| Compound | Case | Method | Remark | Shortest Ir–Ir bond [Å] | Longest Ir-Ir bond distance [Å] | Distance from surface Ir to the bonded Cl atom of the adsorbate [Å] |
|---|---|---|---|---|---|---|
| bare Ir(111) slab | surface Ir atom (bonded to 9 Ir, and to Cl of the adsorbate; level with the adsorbate-free surface's top heavy atom; one of 6 alike) beside the adsorbed product of the step SiH2Cl* → SiH2* + Cl* (earlier: SiH2Cl2 dissociates at its bond to Cl), coverage = 0.98/nm2 | r2SCAN+rVV10 | one H had left the Si atom beforehand, which the equation doesn't show; the product may have lower forms | 2.64 | 2.77 | 2.51 |